First-principles data

Compound & Space group & Theory & Main peak position of the TDDFT energy-loss function [eV] \\
\hline
MoTc2C2 & P-6m2 & time-dependent r2SCAN & 28.4 \\
CSi$_{3}$V$_{2}$W$_{3}$ & #193 & time-dependent r2SCAN & 23.0 \\
ReRuOs & Ama2 & time-dependent r2SCAN & 30.2 \\
Re2IrB6 & Cmcm & time-dependent r2SCAN & 27.6 \\